amorphous Ga-Zn mixed oxide with a molar Ga-to-Zn ratio of 5:1, O atom (bonded to 3 Ga; 2.71 Å from the defect) at an O vacancy holding two H (charge +2; as one H on metal and a hydroxyl; the missing O was bonded to 3 Ga; nearest metals Ga at 1.8 Å, Ga at 1.9 Å, Ga at 2.2 Å, Ga at 3.4 Å and Ga at 3.7 Å)
functional: HSE06 on r²SCAN geometries
remark: such values missed their lab check; a learned potential made the glass
quadrupole coupling C_Q of ¹⁷O: 5.88 MHz

low-density amorphous structure of InGaZnO4 at 4.75 grams per cubic centimetre, O atom (bonded to 2 In, 1 Ga and 1 Zn; 3.80 Å from the defect) at an O vacancy holding one H (charge +1; as H on metal; the missing O was bonded to 2 In and 1 Ga; nearest metals Ga at 1.9 Å, In at 2.4 Å, In at 2.9 Å, Zn at 3.3 Å and Zn at 4.0 Å)
functional: LAK on r²SCAN geometries
remark: such values missed their lab check; a learned potential made the glass
quadrupole coupling C_Q of ¹⁷O: -2.73 MHz

amorphous Ga-Zn mixed oxide with a molar Ga-to-Zn ratio of 1:1, O atom (bonded to 2 Ga and 2 Zn at 1.87 to 2.12 Å), defect-free, quenched sample 1
functional: r²SCAN with semicore states
remark: such values missed their lab check; a learned potential made the glass
quadrupole coupling C_Q of ¹⁷O: -3.49 MHz

amorphous multicomponent oxide with In, Ga and Zn cations in a mole ratio of 3:1:2, O atom (bonded to 3 In; 2.84 Å from the defect) at an O vacancy holding one H (charge +1; as H on metal; the missing O was bonded to 2 In, 1 Ga and 1 Zn; nearest metals Zn at 1.8 Å, In at 2.0 Å, In at 2.1 Å, Ga at 2.8 Å and Ga at 3.5 Å)
functional: LAK on r²SCAN geometries
remark: such values missed their lab check; a learned potential made the glass
quadrupole coupling C_Q of ¹⁷O: 4.48 MHz